Simulation summary

GGA-PBEsol run on ordered Hf0.5Ti0.5N in P4/mmm, +1.6% strain along the [110] axis, no transverse cell relaxation finished: DOS near EF (about ±0.2 eV) = 0.400 states/eV per atom, mean magnitude of the group velocity on the Fermi surface = 7.548 10⁵ m/s, ΔE vs. the undeformed cell = 4.951 meV per atom, σ (uniaxial, tension positive) = 9.459 GPa
GGA-PBE run on Pt finished: DOS near EF (about ±0.2 eV) = 1.879 states/eV per atom, mean magnitude of the group velocity on the Fermi surface = 4.113 10⁵ m/s, arithmetic mean of the Voigt and Reuss shear moduli = 66.11 GPa, polycrystalline Young's modulus (Hill) = 182.6 GPa, elastic modulus C11 = 324.1 GPa, elastic modulus C12 = 222.7 GPa [observed: shear modulus 60.9 GPa (fcc), Young's modulus 168 GPa (isotropic), C11 347 GPa (fcc), C12 250.7 GPa (single crystal, 300 K)]
GGA-PBE run on Ir3Ag2Cu in P3m1, using the Co3Ag2Cu cell parameters finished: average nearest-neighbor distance = 2.609 Å, average Ir-site bond length (12 nearest neighbors) = 2.681 Å
PBE0 run on ordered HgS0.5Se0.5 in P3m1, +2% axial strain in the [0001] direction finished: calculated band gap = 0.52 eV